Computed values

r2SCAN meta-GGA gives HfWSiGe3 (C2) a density of states within about 0.2 eV of the Fermi level of 0.218 states/eV per atom. TM gives NiCo2Nb3Si3 (P3m1) (uniaxially strained by +2% along [0001]) a density of states within about 0.2 eV of the Fermi level of 0.395 states/eV per atom, an energy relative to the unstrained cell of 2.889 meV/atom and a uniaxial stress, positive in tension of 3.555 GPa.